Computed values

Ag2Ga2Te3S (C2) by r2SCAN+rVV10 → distance to the next valence band 0.12 eV
FrK2At3 (P-3m1) by r2SCAN+rVV10 → distance to the next valence band 0.00 eV